formula  symmetry  case  theory  remark  result
ZnO  -  La on the Zn site, +1 charge state, 1 × 10²⁰ defects per cm³, excluding phonon scattering by free carriers  HSE06 (partly with r2SCAN force constants) + T-matrix and Boltzmann transport  the same calculation in r2SCAN missed its lab check on dopants that give free carriers; the longest shear waves are probably too slow  average phonon-defect scattering rate at 0.5 THz due to the mass difference only 0.014 ns⁻¹; average phonon-defect scattering rate at 1 THz due to the mass difference only 0.25 ns⁻¹
beta-Ga2O3  C2/m  C on O's site, threefold (two tetrahedral Ga neighbors) O site, charge +4, C relaxed off the site, like an interstitial beside a vacancy, no free-carrier scattering, 1e20 defects/cm³  r2SCAN + T-matrix and Boltzmann transport  this method missed its lab check on dopants that give free carriers; the longest shear waves are probably too slow; rough, as a distortion around the defect is nearly unstable  average phonon-defect scattering rate at 1 THz due to the mass difference only 0.00024 ns⁻¹
zinc-blende SiC  -  Li on the C site, q = +3, Li relaxed into a vacancy–Li_i-like complex, phonon–electron scattering omitted, n_def = 1 × 10^20 cm^-3  HSE06 (partly with r2SCAN force constants) + T-matrix and Boltzmann transport  the same calculation in r2SCAN missed its lab check on dopants that give free carriers; from a small supercell, whose images affect the defect strongly  average phonon-defect scattering rate at 2 THz due to the mass difference only 0.0021 ns⁻¹; average phonon-defect scattering rate at 3 THz due to the mass difference only 0.011 ns⁻¹; average phonon-defect scattering rate at 4 THz due to the mass difference only 0.035 ns⁻¹; average phonon-defect scattering rate at 6 THz due to the mass difference only 0.19 ns⁻¹; average phonon-defect scattering rate at 8 THz due to the mass difference only 0.78 ns⁻¹; average phonon-defect scattering rate at 12 THz due to the mass difference only 1.5 ns⁻¹
diamond (C)  -  Au substitutional, defect charge -1, spin moment 2 μ_B, concentration 1·10²⁰ cm⁻³, neglecting scattering by free electrons and holes  PBEsol (partly with r2SCAN force constants) + T-matrix and Boltzmann transport  the same calculation in r2SCAN missed its lab check on dopants that give free carriers; leaves out scattering by the defect's spin or reorientation; rough, as its spin state depends on the k-points  average phonon-defect scattering rate at 4 THz due to the mass difference only 39 ns⁻¹; average phonon-defect scattering rate at 6 THz due to the mass difference only 1500 ns⁻¹; average phonon-defect scattering rate at 8 THz due to the mass difference only 180 ns⁻¹; average phonon-defect scattering rate at 12 THz due to the mass difference only 69 ns⁻¹; average phonon-defect scattering rate at 16 THz due to the mass difference only 54 ns⁻¹; average phonon-defect scattering rate at 24 THz due to the mass difference only 80 ns⁻¹
α-Al2O3  R-3c  Zr on Al's site, charge +1, no free-carrier scattering, 1e20 defects/cm³  r2SCAN + T-matrix and Boltzmann transport  this method missed its lab check on dopants that give free carriers  average phonon-defect scattering rate at 2 THz due to the mass difference only 0.50 ns⁻¹; average phonon-defect scattering rate at 3 THz due to the mass difference only 3.7 ns⁻¹; average phonon-defect scattering rate at 4 THz due to the mass difference only 23 ns⁻¹; average phonon-defect scattering rate at 6 THz due to the mass difference only 210 ns⁻¹; average phonon-defect scattering rate at 8 THz due to the mass difference only 85 ns⁻¹; average phonon-defect scattering rate at 12 THz due to the mass difference only 42 ns⁻¹
beta-Si3N4  -  P on the N site, 6h N site, charge +1, 1 unpaired electron, no free-carrier scattering, 1e20 defects/cm³  PBEsol (partly with r2SCAN force constants) + T-matrix and Boltzmann transport  the same calculation in r2SCAN missed its lab check on dopants that give free carriers; leaves out scattering by the defect's spin or reorientation; this method makes the pure crystal's conductivity far too high; rough, as an atom is too loosely held to be harmonic  average phonon-defect scattering rate at 2 THz due to the mass difference only 0.064 ns⁻¹; average phonon-defect scattering rate at 3 THz due to the mass difference only 0.53 ns⁻¹; average phonon-defect scattering rate at 4 THz due to the mass difference only 1.4 ns⁻¹; average phonon-defect scattering rate at 6 THz due to the mass difference only 30 ns⁻¹; average phonon-defect scattering rate at 8 THz due to the mass difference only 33 ns⁻¹; average phonon-defect scattering rate at 12 THz due to the mass difference only 23 ns⁻¹
bixbyite In2O3  -  Sb on the In site, 1 × 10²⁰ cm⁻³ defects in the +2 charge state on S6 indium sites, excluding phonon scattering by free carriers  PBEsol (partly with r2SCAN force constants) + T-matrix and Boltzmann transport  the same calculation in r2SCAN missed its lab check on dopants that give free carriers  average phonon-defect scattering rate at 0.5 THz due to the mass difference only 6.3e-05 ns⁻¹; average phonon-defect scattering rate at 1 THz due to the mass difference only 0.0010 ns⁻¹; average phonon-defect scattering rate at 1.5 THz due to the mass difference only 0.0061 ns⁻¹; average phonon-defect scattering rate at 2 THz due to the mass difference only 0.026 ns⁻¹; average phonon-defect scattering rate at 3 THz due to the mass difference only 0.51 ns⁻¹; average phonon-defect scattering rate at 4 THz due to the mass difference only 0.41 ns⁻¹
InAs  -  Sb on the As site, defect conc. 1E20/cm³, charge 0  HSE06 (partly with r2SCAN force constants) + T-matrix and Boltzmann transport  the same calculation in r2SCAN missed its lab check  average phonon-defect scattering rate at 0.5 THz due to the mass difference only 0.0096 ns⁻¹; average phonon-defect scattering rate at 1 THz due to the mass difference only 0.27 ns⁻¹; average phonon-defect scattering rate at 1.5 THz due to the mass difference only 4.3 ns⁻¹; average phonon-defect scattering rate at 2 THz due to the mass difference only 2.6 ns⁻¹
wurtzite BeO  -  N on the O site, 1 × 10²⁰ cm⁻³ neutral defects, each with 1 unpaired spin  r2SCAN + T-matrix and Boltzmann transport  this method missed its lab check; leaves out scattering by the defect's spin or reorientation  average phonon-defect scattering rate at 3 THz due to the mass difference only 0.0023 ns⁻¹; average phonon-defect scattering rate at 4 THz due to the mass difference only 0.0073 ns⁻¹; average phonon-defect scattering rate at 6 THz due to the mass difference only 0.039 ns⁻¹; average phonon-defect scattering rate at 8 THz due to the mass difference only 0.14 ns⁻¹; average phonon-defect scattering rate at 12 THz due to the mass difference only 1.2 ns⁻¹; average phonon-defect scattering rate at 16 THz due to the mass difference only 1.8 ns⁻¹
cubic BAs  F-43m  F on As's site, neutral, F relaxed off the site, 1e20 defects/cm³  PBEsol (partly with r2SCAN force constants) + T-matrix and Boltzmann transport  the same calculation in r2SCAN missed its lab check; from a small supercell, whose images affect the defect strongly  average phonon-defect scattering rate at 1.5 THz due to the mass difference only 0.13 ns⁻¹; average phonon-defect scattering rate at 2 THz due to the mass difference only 0.40 ns⁻¹; average phonon-defect scattering rate at 3 THz due to the mass difference only 2.0 ns⁻¹; average phonon-defect scattering rate at 4 THz due to the mass difference only 7.8 ns⁻¹; average phonon-defect scattering rate at 6 THz due to the mass difference only 46 ns⁻¹; average phonon-defect scattering rate at 8 THz due to the mass difference only 51 ns⁻¹
baddeleyite-type HfO2  -  C on the Hf site, uncharged, C shifted off its lattice site, akin to an interstitial next to a vacancy, 1E20 defects per cm³  PBEsol (partly with r2SCAN force constants) + T-matrix and Boltzmann transport  the same calculation in r2SCAN missed its lab check; the host's anharmonic force constants fit less well than usual  average phonon-defect scattering rate at 1.5 THz due to the mass difference only 0.90 ns⁻¹; average phonon-defect scattering rate at 2 THz due to the mass difference only 2.7 ns⁻¹; average phonon-defect scattering rate at 3 THz due to the mass difference only 14 ns⁻¹; average phonon-defect scattering rate at 4 THz due to the mass difference only 39 ns⁻¹; average phonon-defect scattering rate at 6 THz due to the mass difference only 52 ns⁻¹; average phonon-defect scattering rate at 8 THz due to the mass difference only 16 ns⁻¹
GaP  -  Co on the Ga site, defect charge -1, spin moment 3 μ_B, concentration 1·10²⁰ cm⁻³, neglecting scattering by free electrons and holes  r2SCAN + T-matrix and Boltzmann transport  this method missed its lab check on dopants that give free carriers; leaves out scattering by the defect's spin or reorientation; the change in the bonds probably reaches beyond the atoms calculated  average phonon-defect scattering rate at 0.5 THz due to the mass difference only 0.00022 ns⁻¹; average phonon-defect scattering rate at 1 THz due to the mass difference only 0.0039 ns⁻¹; average phonon-defect scattering rate at 1.5 THz due to the mass difference only 0.024 ns⁻¹; average phonon-defect scattering rate at 2 THz due to the mass difference only 0.11 ns⁻¹; average phonon-defect scattering rate at 3 THz due to the mass difference only 1.7 ns⁻¹